First-principles data

At the r2SCAN level, an In atom (bonded to 6 O; 3.40 Å from the defect) at interstitial H (charge -1; as H on metal; nearest metals Ga at 1.6 Å, Ga at 2.6 Å, In at 2.7 Å, Zn at 2.9 Å and Ga at 3.0 Å) in amorphous-phase InGaZnO$_4$ (remark: such values missed their lab check, which had only other elements; a learned potential made the glass; usually not the lowest form at this charge; the sign means little, as η is near 1) shows a QCC C_Q for In-115 of 138 MHz and an electric field gradient asymmetry parameter of 0.91.